r2SCAN meta-GGA predicts that monoclinic Ca7Sn16NbO32 [Cm] (remark: the magnetic order is undecided) has a maximum atomic magnetic moment μ_max of 1.19 Bohr magnetons, a spontaneous magnetization of 0.04 T and a ferromagnetic stabilization energy relative to the lowest competing magnetic order of -1 meV per magnetic atom.

r2SCAN meta-GGA gives tetragonal Y2Cu2In(211) [P4/mbm] a vacuum work function of 3.50 eV.

r2SCAN+rVV10 gives monoclinic Cr2NbO8(001) [C2/m] a vacuum work function of 6.60 eV.

HSE06+D3 gives triclinic Ba3Ga4O9 [P-1] an E_f of -2.47 eV atom⁻¹.

r2SCANh predicts that monoclinic Ba15CaSn8O32 [Cm] has a mean atomic volume of 16.2 Å3/atom.

r2SCAN+rVV10 gives trigonal GaSiO3(10-11) [P-31m] (remark: about 0.7 eV less on a face of like energy) an electron affinity at the semilocal level of 2.50 eV and an ionization potential (semilocal DFT) of 7.13 eV.

HSE06 hybrid DFT gives Sr3CaS4 [Cmmm] a calculated band gap of 3.43 eV.

r2SCAN meta-GGA predicts that tetragonal ZrCuZn5 [P4/mmm] has a modulus of rigidity of 56 GPa and an E-modulus of 142 GPa.